| compound | case | method | remark | result |
|---|---|---|---|---|
| vacuum-separated ZrO<sub>2</sub> (111) slab containing 5 cation planes and constructed from the non-centrosymmetric orthorhombic structure (space group Pca2_1) | ε<sub>biaxial</sub> = +3%, 1 OH⁻(ads) on P+ and 1 H⁺(ads) on P− per cell of area 49 Å², polar axis ∥ [001] | r2SCAN+rVV10 | not checked against measurements | interlayer relaxation between cation layers 1 and 2 relative to the bulk (numbered from the positive polar surface) -0.3 %; interlayer relaxation between cation layers 2 and 3 relative to the bulk (numbered from the positive polar surface) -0.1 %; interlayer relaxation between cation layers 3 and 4 relative to the bulk (numbered from the positive polar surface) 0.1 %; interlayer relaxation between cation layers 4 and 5 relative to the bulk (numbered from the positive polar surface) -0.4 % |
| free-standing (001) slab of monoclinic (P21/c) HfO<sub>2</sub> with 4 cation layers | clean surface | r2SCAN+rVV10 | this method missed its lab check | cation interlayer relaxation Δd_1,2 vs. bulk (counted from the surface inward, top and bottom averaged) 1.9 %; cation interlayer relaxation Δd_2,3 vs. bulk (counted from the surface inward, top and bottom averaged) 2.0 % |